Within DFT-r2SCAN, Hg3BeSeTe3 [Amm2] (at 2 GPa) is found to have a volume of 29.3 Å³/atom. Ni3GeS4 [Pmm2] was studied in N12, where its volume equals 16.4 Å³/atom. Zn7Cu [Fmmm] (-3% biaxial strain in the (010) plane) was studied in SevenNet-l3i5 (machine-learned potential), where its volume equals 14.2 Å³/atom. Within DFT-r2SCAN, Hf3AlP [Cmcm] is found to have a volume of 19.7 Å³/atom.